Q: What does r²SCAN+D3(BJ) give for Ba3Sb2O8 (space group R-3m) (on the lattice of Ba3As2O8) (remark: without LO-TO splitting)?
A: The highest optical phonon frequency at Γ is 827 1/cm.

Q: What does DFT (PBEsol) give for Ag2HgZrSTe3 (space group Cm) (remark: without LO-TO splitting)?
A: The highest optical phonon frequency at Γ is 363 1/cm.

Task: estimate the SevenNet-l3i5 (machine-learned potential) result for Nb4CN3 (space group Amm2) (remark: without LO-TO splitting).
Answer: highest optical phonon frequency at Γ 640 1/cm

Task: estimate the PET-MAD-S 1.6+D3(BJ) (machine-learned potential) result for the gold tin arsenide AuSnAs (space group R3m) (remark: without LO-TO splitting).
Answer: highest optical phonon frequency at Γ 263 1/cm

Q: What does DFT (PBEsol) give for ScPdAg intermetallic (space group Cmcm) (applied [010]–[100] shear of +4.5%) (remark: without LO-TO splitting)?
A: The highest optical phonon frequency at Γ is 250 1/cm.

Q: What does r2SCAN meta-GGA give for the sodium gold aluminum fluoride NaAu2AlF6 (space group R-3) (in the NaAg2AlF6 lattice) (remark: without LO-TO splitting)?
A: The highest optical phonon frequency at Γ is 575 1/cm.

Task: estimate the r2SCAN meta-GGA result for the strontium calcium arsenide Sr3Ca5As4 (space group C2) (applied [010]–[001] shear of +1.12%) (remark: without LO-TO splitting).
Answer: highest optical phonon frequency at Γ 226 1/cm

Task: estimate the PET-MAD-S 1.6 (machine-learned potential) result for the lanthanum copper phosphide LaCuP (space group I41md) (remark: without LO-TO splitting).
Answer: highest optical phonon frequency at Γ 284 1/cm

Task: estimate the DFT (PBEsol) result for the yttrium selenide Y2Se3 (space group C2/m) (-1.5% isotropic strain within the (001) plane) (remark: without LO-TO splitting).
Answer: highest optical phonon frequency at Γ 228 1/cm

Task: estimate the PET-OMat-S (machine-learned potential) result for CdPt5P (space group P4/mmm) (remark: without LO-TO splitting).
Answer: highest optical phonon frequency at Γ 306 1/cm

Q: What does HISS give for chalcopyrite ZnSiN2 (-1% isotropic strain within the (110) plane) (remark: without LO-TO splitting)?
A: The highest optical phonon frequency at Γ is 946 1/cm.

Task: estimate the vdW-DF-C09 result for Lu2CuAu intermetallic (space group Fm-3m) (remark: without LO-TO splitting).
Answer: highest optical phonon frequency at Γ 125 1/cm

Q: What does PET-MAD-S 1.6 (machine-learned potential) give for MgAgInSn intermetallic (space group P3m1) (remark: without LO-TO splitting)?
A: The highest optical phonon frequency at Γ is 198 1/cm.

Task: estimate the r2SCAN meta-GGA result for La2AgIn3 intermetallic (space group P3m1) (under 1.5 GPa pressure) (remark: without LO-TO splitting).
Answer: highest optical phonon frequency at Γ 159 1/cm

Task: estimate the HSE03+SOC result for Li2HgBr2I2 (space group P1) (remark: without LO-TO splitting).
Answer: highest optical phonon frequency at Γ 331 1/cm

Q: What does PET-OMat-S (machine-learned potential) give for Pb2HgSeTe2 (space group Imm2) (remark: without LO-TO splitting)?
A: The highest optical phonon frequency at Γ is 105 1/cm.

Q: What does MACE-MPA-0 (machine-learned potential) give for HfZr3Ga2 (space group Fmm2) (remark: without LO-TO splitting)?
A: The highest optical phonon frequency at Γ is 170 1/cm.

Q: What does DFT (PBEsol) give for the hafnium titanium silicide HfTi3Si2 (space group P-3m1) (remark: without LO-TO splitting)?
A: The highest optical phonon frequency at Γ is 359 1/cm.

Task: estimate the DFT (PBEsol) result for Li6OTe2 (space group P-3m1) (remark: without LO-TO splitting).
Answer: highest optical phonon frequency at Γ 523 1/cm

Q: What does HSE06+D3(BJ) give for LaSc2F3At6 (space group Cm) (on the lattice of LaY2F3At6) (remark: doubtful: a control may not isolate what it is meant to, or may not be quite as described; without LO-TO splitting)?
A: The highest optical phonon frequency at Γ is 291 1/cm.

Q: What does r2SCAN meta-GGA give for fluorite-type PtAl2 (under uniaxial strain of -3.6% in the [001] direction, other dimensions fixed) (remark: without LO-TO splitting)?
A: The highest optical phonon frequency at Γ is 341 1/cm.

Task: estimate the r²SCAN+D3(BJ) result for TaWS4 (space group P-6m2) (remark: without LO-TO splitting).
Answer: highest optical phonon frequency at Γ 425 1/cm

Task: estimate the MACE-MPA-0 (machine-learned potential) result for SrPbTi2SnO8 (space group Cm) (remark: without LO-TO splitting).
Answer: highest optical phonon frequency at Γ 629 1/cm

Q: What does GAM give for PtCuAl2 intermetallic (space group Fm-3m) (remark: without LO-TO splitting)?
A: The highest optical phonon frequency at Γ is 306 1/cm.

Task: estimate the rVV10 result for Au3Ga3S3Te2Se (space group P31m) (remark: without LO-TO splitting).
Answer: highest optical phonon frequency at Γ 289 1/cm

Q: What does r2SCAN meta-GGA give for K4Na2PBi (space group P-6m2) (remark: without LO-TO splitting)?
A: The highest optical phonon frequency at Γ is 174 1/cm.

Task: estimate the rVV10 result for BiSb3S6 (space group Cm) (under 1.5 GPa pressure) (remark: without LO-TO splitting).
Answer: highest optical phonon frequency at Γ 279 1/cm

Q: What does SevenNet-0 (machine-learned potential) give for Ir3CuAl4 intermetallic (space group P4/mmm) (remark: without LO-TO splitting)?
A: The highest optical phonon frequency at Γ is 389 1/cm.

Task: estimate the r²SCAN+D3(BJ) result for Sn3SeS5 (space group R3) (-0.75% uniaxial strain along [11-20]) (remark: without LO-TO splitting).
Answer: highest optical phonon frequency at Γ 338 1/cm

Q: What does PET-OMat-S (machine-learned potential) give for Mn2CoZn intermetallic (space group P4mm) (remark: without LO-TO splitting)?
A: The highest optical phonon frequency at Γ is 242 1/cm.

Q: What does DFT (PBEsol) give for the zirconium niobium arsenide ZrNbAs (space group I4/mmm) (-0.8% isotropic strain within the (001) plane) (remark: without LO-TO splitting)?
A: The highest optical phonon frequency at Γ is 288 1/cm.

Q: What does HSE06 hybrid DFT give for Ru2Al3 intermetallic (space group I4/mmm) (-3% isotropic strain within the (110) plane) (remark: without LO-TO splitting)?
A: The highest optical phonon frequency at Γ is 457 1/cm.